DFT results

Task: estimate the HSE06 result for a (100) slab of calcium silver copper silicide CaAgCuSi2 (around 8 Å in thickness) (remark: doubtful: the k-mesh, or the interpolation on it, may be too coarse).
Answer: vacuum work function 3.96 eV

Task: estimate the r2SCAN+rVV10 result for the (100) face of tetragonal ytterbium nickel phosphide YbNi2P2 in I4/mmm, No. 139 (11.5 Å thin film).
Answer: vacuum work function 4.09 eV

Task: estimate the vdW-DF3-opt1 result for the (100) surface of TaMo in P4/nmm (4.8 Å film).
Answer: vacuum work function 4.04 eV

Q: What does r2SCAN give for a (100) slab of manganese germanide Mn5Ge (≈7 Å thick, Mn → Cu substitution at the outermost Mn sites) (remark: doubtful)?
A: The vacuum work function is 4.56 eV.

Task: estimate the optB88-vdW result for the (100) face of tetragonal MgLaSn intermetallic in P4/nmm, No. 129 (18.4 Å thin film).
Answer: vacuum work function 3.13 eV

Task: estimate the r2SCAN result for the (110) face of tetragonal LaYGa2 intermetallic in P4/mmm, No. 123 (20.5 Å thin film).
Answer: vacuum work function 3.22 eV

Task: estimate the HSE06 result for the (001) surface of Ta3Mo in Pmma (9.2 Å film).
Answer: vacuum work function 5.02 eV

Q: What does r2SCAN give for the (010) face of orthorhombic gold indium antimonide Au3In2Sb in Cmcm, No. 63 (7.4 Å thin film)?
A: The vacuum work function is 4.28 eV.

Task: estimate the HSE03 result for the (11-20) face of rhombohedral Y4CuZn2Ga intermetallic in R-3m, No. 166 (9.9 Å thin film).
Answer: vacuum work function 3.48 eV

Q: What does BEEF-vdW give for the (11-20) surface of CaNiO3 in R-3c (8.0 Å film)?
A: The vacuum work function is 6.49 eV.

Q: What does PBEsol give for a substitutional Ti impurity at the Nb site in a sheet of NbAsSe5 (1 of 4 replaced) (remark: doubtful)?
A: The vacuum work function is 4.76 eV.

Q: What does MS-PBEl give for a 2D form of tantalum tungsten selenide Ta3WSe8?
A: The vacuum work function is 5.32 eV.

Task: estimate the r2SCAN result for the (11-20) face of hexagonal CoCu2 intermetallic in P-6m2, No. 187 (3.7 Å thin film).
Answer: vacuum work function 4.42 eV

Task: estimate the BLYP result for the (100) face of tetragonal calcium ruthenium nickel silicide CaRuNiSi2 in I-4m2, No. 119 (7.9 Å thin film).
Answer: vacuum work function 3.79 eV

Q: What does HSE06 give for a (10-10) film of Mg5Cu (about 9 Å thick ({11-20} on the underlying hexagonal axes), with Zn for the outermost Mg)?
A: The vacuum work function is 4.03 eV.

Task: estimate the HSE06 result for the (100) surface of Y2Ag2Sn in P4/mbm (11.4 Å film).
Answer: vacuum work function 3.14 eV

Q: What does LDA give for the (11-20) face of rhombohedral Ir3Pt intermetallic in R-3m, No. 166 (4.1 Å thin film)?
A: The vacuum work function is 4.82 eV.

Task: estimate the TASK result for the (101) face of tetragonal barium scandium phosphide BaScP in P4/nmm, No. 129 (7.8 Å thin film).
Answer: vacuum work function 1.93 eV

Q: What does LDA give for the (010) face of orthorhombic silver tin selenide AgSn2Se3 in Immm, No. 71 (11.4 Å thin film)?
A: The vacuum work function is 4.51 eV.

Q: What does r2SCAN give for the (010) face of orthorhombic Rh3Co7 intermetallic in Amm2, No. 38 (12.8 Å thin film)?
A: The vacuum work function is 4.26 eV.

Q: What does rev-vdW-DF2 give for the (001) face of orthorhombic La2PtPd2 intermetallic in Immm, No. 71 (12.1 Å thin film)?
A: The vacuum work function is 2.64 eV.

Q: What does HISS+SOC give for the (100) surface of YNi4Sb2 in P42/mnm (7.4 Å film)?
A: The vacuum work function is 4.84 eV.

Task: estimate the BEEF-vdW result for the (110) surface of Ru4Pt3 in I4/mmm (9.5 Å film).
Answer: vacuum work function 5.35 eV

Task: estimate the r2SCAN result for the (010) surface of V5Cu in Cmmm (12.0 Å film).
Answer: vacuum work function 4.78 eV